Calculated properties

Crystal & Space group & Case & Theory & Remark & Elastic Debye temperature [K] & experiment \\
\hline
ReO3-type WO$_3$ & - & - & PET-OMAD-S (machine-learned potential) & - & 584.9 & WO3 (phase not stated): Debye temperature = 380 K (1 to 55 K, calorimetric, heat capacity) \\
monoclinic Ge$_6$SSe$_3$Te$_2$ & #8 & - & PBEsol & - & 271.4 & - \\
Pb4 S1 Se1 Te2 & P2/m & - & PBEsol & - & 198.4 & - \\
In3AlP4 & P-4m2 & - & LDA & - & 337.1 & - \\
trigonal In$_3$ScN$_4$ & #156 & - & r2SCAN & - & 402.3 & - \\
rock-salt InN & - & - & PBEsol & - & 501.1 & InN (wurtzite, P63mc): Debye temperature = 660 K (calorimetric, calorimetry) \\
trigonal Cd$_4$Zn$_2$S$_3$Se$_3$ & #156 & - & PBEsol & - & 221.9 & - \\
rhombohedral YTlO$_3$ & #155 & - & r2SCAN & - & 323.6 & - \\
trigonal CsLi$_3$S$_2$ & #164 & - & WC & - & 157.5 & - \\
trigonal Al$_3$PAs$_2$ & #156 & lattice parameters set to Ga$_3$PAs$_2$ values & PBE & - & 424.2 & - \\
MgCd4ZnS6 & P3m1 & - & PBEsol & - & 243.1 & - \\
InGaAlP3 & P3m1 & on the lattice of InGaAlAs3 & PBEsol & - & 376.4 & - \\
HfTiB2 & P21/m & - & LDA & - & 659.4 & - \\
monoclinic NaLiAl$_2$O$_4$ & #12 & - & PBEsol & - & 856.7 & - \\
cubic Zn$_3$Mn & #221 & - & PBEsol & not the ground state & 387.1 & - \\
CdSb2 & Pna21 & - & vdW-DF-C09 & - & 164.5 & - \\
Sn2SiGe3N8 & Cm & - & PET-OMAD-S (machine-learned potential) & - & 691.4 & - \\
rhombohedral Li$_2$TaSbO$_6$ & #148 & - & PBEsol & - & 602.7 & - \\
tetragonal InLiS & #123 & - & PBE & - & 252.3 & - \\
orthorhombic In$_3$Ga$_2$Sb$_4$As & #44 & - & PET-OMat-S (machine-learned potential) & - & 208.7 & - \\
rhombohedral InScO$_3$ & #161 & - & PBE & - & 505.2 & - \\
trigonal GeSi$_5$ & #156 & - & PBEsol & - & 551.7 & - \\
PtSn2 & P-3m1 & - & PBE+D3(BJ) & - & 169.2 & - \\
Ga3AlSbAs3 & Cm & - & PET-OMAD-S (machine-learned potential) & - & 302.2 & - \\
trigonal CdZn$_3$S$_2$Se$_2$ & #156 & - & PBE & - & 265.4 & - \\
tetragonal VNbC$_2$ & #123 & - & PBE & - & 829.0 & - \\
monoclinic ScCu$_2$InO$_4$ & #12 & - & PBEsol & - & 376.5 & - \\
ε-HfH2 & I4/mmm & - & PBEsol & - & 283.8 & - \\
monoclinic HfZrTi$_4$N$_6$ & #12 & - & PBEsol & - & 753.2 & - \\
tetragonal InBP$_2$ & #115 & - & PBE & - & 449.4 & - \\
hexagonal PdCd & #187 & - & PBE & - & 220.2 & - \\
orthorhombic HfGeSi & #43 & - & optB88-vdW & - & 390.1 & - \\